First-principles data

## Ga2SiSe in I-42d
HSE06 hybrid DFT results
computed widest band gap in the vicinity of the Fermi level: 1.818 eV
computed energy separation between the highest filled and lowest empty states: 1.818 eV

## Pt8Sb in I4/mmm, neutral Pt vacancy (next to 11 Pt and 1 Sb), 27-atom cell
DFT (PBEsol) results
electronic density of states near the Fermi level (within about 0.4 eV): 0.980 states/eV per atom

## Bi8Pd3Pt(0001) surface in No. 148, film 3.9 angstroms in thickness
HISS results
remark: doubtful
electronic density of states near the Fermi level (within about 0.2 eV): 0.197 states/eV per atom

## Ni2PdP in No. 63
HSE06 hybrid DFT results
electronic density of states near the Fermi level (within about 0.2 eV): 0.313 states/eV per atom

## Sn5Au2Sr5 in No. 12, neutral Sr-on-Sn antisite defect (SrSn) (8-fold site), 36-atom supercell
r2SCAN meta-GGA results
remark: doubtful: a label or description may not fit the structure that was computed
electronic density of states near the Fermi level (within about 0.4 eV): 0.449 states/eV per atom

## PtCo4(110) surface in No. 87, film 8.0 angstroms in thickness
DFT (PBEsol) results
mean nearest-neighbour distance: 2.395 Å
z_max − z_min of the slab's atomic positions: 6.905 Å
min. internuclear distance: 2.335 Å

## ordered GeS0.5Se0.25Te0.25 in No. 160, neutral Ge-on-S antisite defect (GeS) (site 1 of 2), supercell size: 32 atoms, reference: pure elements
DFT (PBEsol) results
remark: doubtful: it relaxed to a cell whose proportions differ from the given one's by over 8%
ΔE_f: 1.47 eV

## Fe4Al3Si in P4/mmm, In substituting for Al (14-fold site), 1 in 12
TM results
electronic density of states near the Fermi level (within about 0.4 eV): 0.911 states/eV per atom
spin polarisation in the vicinity of the Fermi level: -46.71 %
net magnetic moment of the simulation cell (spin only): 6.692 μ_B
largest atomic spin magnetic moment: 0.853 μ_B

## ordered Cu2Zn0.5Cd0.5SiS2Se2 in No. 1
B3LYP results
remark: doubtful: it includes the strain energy of another functional's geometry
mixing enthalpy with respect to C2 Cu2ZnSiS2Se2 and C2 Cu2CdSiS2Se2: 4.742 meV atom⁻¹

## orthorhombic Ba2SiO4 in No. 62, Rb substituting for Ba (RbBa) (7-fold site), site fraction 1/8
r2SCAN meta-GGA results
substitutional energy: 5.13 eV

## Al3In2RhY3(10-10) surface in No. 189, film 6.2 angstroms in thickness
PBEsol+DMFT results
largest local d moment surviving at long times in the paramagnet: 0.047 μ_B
highest instantaneous on-site magnetic moment of the d electrons: 1.182 μ_B
mass enhancement factor: 1.007

## W3MoRu12 in Pmm2, neutral W vacancy (site 3 of 3), 32-atom cell
r2SCAN meta-GGA results
mean outward displacement of first-shell atoms from the defect site: -0.034 Å
maximum host-atom displacement: 0.077 Å